DFT results

Task: estimate the r2SCAN with a full core hole result for an O atom (neighbours Zn at 1.83 Å (which has 3 O), Ga at 1.88 Å (4 O), In at 2.08 Å (4 O); 3.21 Å from the defect) at an O vacancy (charge +2; the missing O was bonded to 2 In and 1 Zn; nearest metals Zn at 2.4 Å, Zn at 2.8 Å, In at 2.9 Å, Ga at 3.9 Å and Zn at 4.0 Å) in a-InGaZnO4 at a low density of 4.75 g/cm³ (remark: such values missed their lab check; a learned potential made the glass; includes a lasting rearrangement of the glass).
Answer: change in oxygen K-edge X-ray absorption onset energy from that of the same atom without the defect -0.04 eV and O K-edge XANES centroid shift (same atom, with defect minus without) 0.10 eV